Calculated properties

When a two-dimensional structure of HfSeTe is calculated with PBEsol, the in-plane ⟨Y2D⟩ is 45.76 N/m.
When TiHf2NbC4 in No. 12 (biaxially strained by +1.6% in the (100) plane, cell otherwise fixed) is calculated with r2SCAN, the near-Fermi-level density of states (DOS, window half-width ≈ 0.2 eV) is 0.218 states/eV per atom, the strain energy is 11.83 meV per atom and the average in-plane normal stress (+ tensile, − compressive) is 9.866 GPa.
We ran LDA on Ga5AlN6 in P31m (+2% uniaxial strain along [11-20], other dimensions held) and found that its computed smallest valence-to-conduction band gap at the same k-point is 1.881 eV.
When ordered Hf0.5Ti0.5TaSi2 in No. 25 is calculated with rev-vdW-DF2 (remark: doubtful: the cell isn't fully relaxed), the near-Fermi-level density of states (DOS, window half-width ≈ 0.2 eV) is 0.503 states/eV per atom.
When alpha-quartz germanium dioxide in No. 152 (uniaxial strain ∥ [11-20]: -0.75%) is calculated with PBE, the average transverse strain is 0.179 %.
When TiCoCu2 in Pmmm is calculated with PBE, the magnetic moment is 0.10 Bohr magnetons per atom.
When hexagonal Laves phase HfFe2 (P = 5 GPa) is calculated with PBE, the magnetic moment is 0.96 Bohr magnetons per atom. Experiment gives HfFe2 (MgCu2 type, Fd-3m) at ambient pressure a saturation moment per atom of 0.973 μB.
When tetragonal potassium hexabromostannate is calculated with PW91 (remark: doubtful: it includes the strain energy of another functional's geometry), the ΔHf is -1.30 eV/atom. In the lab, K2SnBr6 (phase not stated) shows a formation enthalpy of -1218 kJ/mol (298 K).
When ordered Sc0.25In0.25Al0.5N in No. 123 is calculated with AM05, the computed smallest valence-to-conduction band gap at the same k-point is 0.914 eV.
We ran PET-OMat-S (machine-learned potential) on CrMoC2 in No. 166 and found that its volume per atom is 9.5 Å³ per atom.
We ran PBE on PbBi2Te4 in No. 119 (P = 3 GPa) and found that its ΔV/V0 is -7.241 %.
When TaMo5N6 in No. 12 (P = 2 GPa) is calculated with PBE, the volume per atom is 10.2 Å³ per atom.
We ran PBEsol on sodium manganese dioxide in No. 2 and found that its unit cell dimension a is 2.831 angstrom, its unit-cell parameter b is 3.177 angstrom, its c lattice constant is 5.512 angstrom, its volumetric mass density is 4.270 g/cc, its ⟨dNN⟩ is 2.013 angstrom and its shortest bond length from Na to its first coordination sphere is 2.339 angstrom. Experimentally, NaMnO2 (β, Pmmn) has a density of 4.2 g/cm³.
We ran LDA (VWN) on ScGaZnO4 in No. 160 and found that its computed band-gap energy is 2.38 eV.
We ran r2SCAN+rVV10 on ordered Zr0.25Ti0.75GeSi in No. 5 and found that its near-Fermi-level density of states (DOS, window half-width ≈ 0.4 eV) is 0.340 states/eV per atom.
When a two-dimensional structure of titanium diselenide is calculated with SevenNet-l3i5 (machine-learned potential), the in-plane ⟨Y2D⟩ is 48.93 N/m.
We ran HSE06 on PbSrTi2O6 in No. 38 (constrained to the BaSrTi2O6 lattice) and found that its computed band-gap energy is 3.56 eV. Experimentally, Pb0.5Sr0.5TiO3 (alloy) has an optical gap of 3.55 eV (film).
We ran PBE+U on FeNiAs2O8 in No. 7 and found that its unit cell dimension a is 8.782 angstrom, its unit-cell parameter b is 5.377 angstrom, its c lattice constant is 9.096 angstrom and its β (conventional cell) is 107.3 degrees.
When Zn3SSeTe in No. 156 (+1.5% biaxial strain parallel to (11-20)) is calculated with Stillinger-Weber (force field), the strain energy is 4.708 meV per atom and the average in-plane normal stress (+ tensile, − compressive) is 2.059 GPa.
We ran GW (G0W0@PBE) on β-tellurium trioxide (P = 5 GPa) and found that its computed smallest valence-to-conduction band gap at the same k-point is 2.804 eV.
We ran PBEsol on TiMn2 Laves phase (biaxially strained by -2.25% in the (0001) plane, cell otherwise fixed) and found that its near-Fermi-level density of states (DOS, window half-width ≈ 0.4 eV) is 1.226 states/eV per atom, its strain energy is 23.46 meV per atom and its average in-plane normal stress (+ tensile, − compressive) is -13.80 GPa.
When SnSi3Ge4 in Cm (Cm order with 46% unlike pairs) is calculated with MACE-MPA-0 (machine-learned potential), the volume per atom is 23.4 Å³ per atom.
When Nb2TiVO8 in No. 8 is calculated with LDA, the magnetic moment is 0.19 Bohr magnetons per atom.
When LiScFe2O4 in No. 123 is calculated with r2SCAN, the near-Fermi-level density of states (DOS, window half-width ≈ 0.2 eV) is 0.271 states/eV per atom, the spin polarisation in the vicinity of the Fermi level is -58.39 % and the maximum atom-resolved spin moment is 3.196 μB.